Simulation summary

## PdCaF4 (space group I4/mcm)
r2SCAN meta-GGA results
mean on-site force constant Φii of Ca: 124 N/m
mean on-site force constant Φii of Pd: 367 N/m
mean on-site force constant Φii of F: 119 N/m

## NiGa2O4 (space group Imma), at 600 K
r²SCAN+U results
Λ_median of heat-carrying phonons: 85 nm
median group speed of heat-conducting phonon modes: 4.0 km s⁻¹
τ_median of heat-conducting phonons: 18 ps